First-principles data

crystal; space group; case; theory; result
Ni10O9(OH)2; P-3m1; -; r2SCAN+U+rVV10; "shear modulus 88 GPa; E-modulus 223 GPa"
ScW₂Ge; P1̄, no. 2; -; DFT-r2SCAN; formation enthalpy -0.4 eV per atom
Co₄NiIr₅; P2/m, no. 10; -; DFT-r2SCAN; formation enthalpy 0.1 eV per atom
ScFe₁₀Co₅Be₃₂; F4̄3m, no. 216; double counting: fixed, bands: r2scan, kelvin: 600; r2SCAN+DMFT at 600 K with a fixed double counting, paramagnetic; "calculated paramagnetic-phase band gap from dynamical mean-field theory 0.0 eV; largest long-lived local moment of the paramagnet along a single axis from dynamical mean-field theory 0.88 Bohr magnetons; largest equal-time local moment along one axis in DMFT 1.88 Bohr magnetons"